First-principles data

compound  space group  system  functional  remark  result
Sc3Pt2Mg  P4/mmm  -  DFT (PBEsol)  -  theoretical band gap 0.00 eV
Ir4YCa  F-43m  -  r2SCAN meta-GGA  -  lowest optical phonon at the zone centre (negative if imaginary) 65.12 cm⁻¹
fluorite-type In2Pt  -  (111) plane strained biaxially by +2.4%  DFT (PBEsol)  -  theoretical band gap 0.00 eV
TlRb2I3  Immm  (001) plane strained biaxially by +1.5%  HISS+SOC  without LO-TO splitting  top optical phonon 76 cm-1